Simulation summary

TaN [Fm-3m], on the lattice of ZrN by PET-OMat-S (machine-learned potential) -> shear modulus (Hill average) 54.19 GPa, Young's modulus (Hill average) 149.9 GPa, elastic constant C11 353.2 GPa, elastic constant C12 143.9 GPa, elastic constant C44 33.73 GPa, Poisson's ratio (Hill average) 0.383; vs observed: unstrained TaN (hexagonal): Young's modulus = 590 GPa
Sn3Ge3As8 [R3] by DFT (PBE) -> shear modulus (Hill average) 14.82 GPa, Young's modulus (Hill average) 39.03 GPa, elastic constant C11 59.51 GPa, elastic constant C12 20.49 GPa, elastic constant C13 20.97 GPa, elastic constant C33 77.88 GPa